Simulation summary

Task: estimate the HSE06+D3 result for C2Cl4N3P in Cmcm (at 0.5 GPa) (remark: doubtful).
Answer: electron effective mass 3.85 electron masses

Q: What does HSE06+D3 give for C6H4S4 in P-1 (remark: doubtful)?
A: The electron effective mass is 2.67 electron masses.